Simulation summary

formula; symmetry; system; experimental value; theory; remark; result
AlIn5N6; R3, #146; neutral vacancy on the In sublattice (site 1 of 3), 24-site supercell; -; HSE06 hybrid DFT; -; "calculated maximum bandgap in the neighbourhood of the Fermi energy 0.521 eV; calculated E_gap (HOMO-LUMO) 0.521 eV; total magnetization of the cell 3 Bohr magnetons; maximum local spin moment 0.536 Bohr magnetons"
3C-SiC; F-43m; neutral Li interstitial, 54-atom cell; undoped SiC (3C, F-43m): band gap = 2.4 eV (300 K); r²SCANh; -; "calculated maximum bandgap in the neighbourhood of the Fermi energy 1.999 eV; calculated E_gap (HOMO-LUMO) 0.000 eV"
wurtzite AlN; P63mc; -; band gap = 6.28 eV (hexagonal, 0 K); PBE+D3(BJ); -; "calculated maximum bandgap in the neighbourhood of the Fermi energy 4.469 eV; calculated E_gap (HOMO-LUMO) 4.469 eV"
chalcopyrite AlAgS2; -; -; band gap = 3.13 eV (chalcopyrite); PBE0; -; "calculated maximum bandgap in the neighbourhood of the Fermi energy 3.822 eV; calculated E_gap (HOMO-LUMO) 3.822 eV"
AlNaCs2Cl6; Fm-3m, #225; -; -; HSE06 hybrid DFT; -; "calculated maximum bandgap in the neighbourhood of the Fermi energy 5.604 eV; calculated E_gap (HOMO-LUMO) 5.604 eV"
GeBiSbTe4; R3m; -; GeBiSbTe4 (trigonal, R-3m): band gap = 0.2 eV; rev-vdW-DF2; -; "calculated maximum bandgap in the neighbourhood of the Fermi energy 0.275 eV; calculated E_gap (HOMO-LUMO) 0.275 eV"
Mo2W2S7Se; Cm, #8; W-site Sb (site 2 of 2), site fraction 1/4; -; vdW-DF-cx; -; "calculated maximum bandgap in the neighbourhood of the Fermi energy 0.380 eV; calculated E_gap (HOMO-LUMO) 0.000 eV"
SnP2O6; R3, #146; -; -; PBE+D3(BJ); -; "calculated maximum bandgap in the neighbourhood of the Fermi energy 2.019 eV; calculated E_gap (HOMO-LUMO) 1.575 eV"
Zn4Cd4SbSe5Te2; P1, #1; closely spaced dopants; -; HSE06+D3(BJ); -; "calculated maximum bandgap in the neighbourhood of the Fermi energy 1.545 eV; calculated E_gap (HOMO-LUMO) 1.545 eV"
NbTaK2O6; P4/mmm, #123; neutral vacancy on the O sublattice (next to 2 Nb), 40-site supercell; undoped KTa0.5Nb0.5O3 (alloy): band gap = 3.6 eV; r2SCAN meta-GGA; -; "calculated maximum bandgap in the neighbourhood of the Fermi energy 2.472 eV; calculated E_gap (HOMO-LUMO) 0.000 eV"
Rh2ZnO4; Fd-3m, #227; -; "band gap = 2.1 eV (normal spinel, approximate; ligand-field gap)"; HSE06 hybrid DFT; -; "calculated maximum bandgap in the neighbourhood of the Fermi energy 2.885 eV; calculated E_gap (HOMO-LUMO) 2.885 eV"
Sc3In2N5; C2/m; -; -; r2SCAN meta-GGA; -; "calculated maximum bandgap in the neighbourhood of the Fermi energy 1.834 eV; calculated E_gap (HOMO-LUMO) 1.834 eV"
Cd2SeS; P-4m2, #115; Se-site N (site 2 of 2), site fraction 1/6; -; PW91; -; "calculated maximum bandgap in the neighbourhood of the Fermi energy 0.654 eV; calculated E_gap (HOMO-LUMO) 0.000 eV"
HgCdS2; R3m, #160; neutral vacancy on the Cd sublattice, 28-site supercell; -; HSE06 hybrid DFT; -; "calculated maximum bandgap in the neighbourhood of the Fermi energy 0.965 eV; maximum local spin moment 0.119 Bohr magnetons"
GaSe; -; 2D form; -; DFT (PBE); -; "calculated maximum bandgap in the neighbourhood of the Fermi energy 1.821 eV; calculated E_gap (HOMO-LUMO) 1.821 eV"
ZnMgSiO4; Imma, #74; neutral Si-on-Mg antisite, 28-site supercell; -; DFT (PBEsol); -; "calculated maximum bandgap in the neighbourhood of the Fermi energy 1.445 eV; calculated E_gap (HOMO-LUMO) 0.952 eV"
SiGe; Pmma; under -1.2% of biaxial strain in the (100) plane ({110} on the underlying cubic axes); Si0.5Ge0.5 (alloy, amorphous): optical gap = 1.43 eV (film, hydrogenated a-Si,Ge:H, about 50 at.% Ge, magnetron sputtered, Tauc plot); revTPSS; -; "calculated maximum bandgap in the neighbourhood of the Fermi energy 0.297 eV; calculated E_gap (HOMO-LUMO) 0.297 eV"
AlGa3As4; I222, #23; +0.5% biaxial strain in the (100) plane; Ga0.75Al0.25As (alloy, F-43m): band gap = 1.81 eV (film, 300 K, direct, reflectivity); r2SCAN meta-GGA; -; "calculated maximum bandgap in the neighbourhood of the Fermi energy 1.176 eV; calculated E_gap (HOMO-LUMO) 1.176 eV"
cubic CsO4Cl; F-43m, #216; neutral vacancy on the Cs sublattice, 24-site supercell; -; PBE+D3(BJ); -; "calculated maximum bandgap in the neighbourhood of the Fermi energy 5.390 eV; calculated E_gap (HOMO-LUMO) 0.000 eV"
Sn4S7Se; P3m1, #156; neutral vacancy on the S sublattice (site 2 of 7), 36-site supercell; -; HSE06 hybrid DFT; -; "calculated maximum bandgap in the neighbourhood of the Fermi energy 1.274 eV; calculated E_gap (HOMO-LUMO) 1.274 eV"
GaInP2; Pmn2_1, #31; neutral P-on-In antisite, (001)-oriented, in-plane biaxial strain of -2.25%, supercell size 32 atoms; undoped GaInP2 (phase not stated): band gap = 1.8 eV; DFT-LDA; -; "calculated maximum bandgap in the neighbourhood of the Fermi energy 0.203 eV; calculated E_gap (HOMO-LUMO) 0.082 eV"
Zn2CdMgSe4; Pm, #6; -; -; PBE+D3(BJ); -; "calculated maximum bandgap in the neighbourhood of the Fermi energy 1.196 eV; calculated E_gap (HOMO-LUMO) 1.196 eV"
InGa3Al2N6; P3m1; neutral Ga vacancy (site 2 of 3), 36-atom cell; -; r2SCAN meta-GGA; -; "calculated maximum bandgap in the neighbourhood of the Fermi energy 0.547 eV; calculated E_gap (HOMO-LUMO) 0.028 eV"
triclinic KIO3; P1, #1; I-site Si (site 4 of 4), with 25% silicon; undoped KIO3 (P1): optical gap = 4.02 eV (single crystal, 298 K, optical absorption edge); PBE0; doubtful: the moment doesn't fit the electron count, so bands are partly filled on this k-mesh; "calculated maximum bandgap in the neighbourhood of the Fermi energy 4.066 eV; calculated E_gap (HOMO-LUMO) 0.000 eV; total magnetization of the cell 0.750 Bohr magnetons; maximum local spin moment 0.221 Bohr magnetons"